DFT results

[SCAN] SnGeSi6O16 in C2, monoclinic (remark: doubtful: it includes the strain energy of another functional's geometry): energy relative to the composition-weighted average of GeSi3O8 and SnSi3O8 in their C2 forms = 0.911 meV atom⁻¹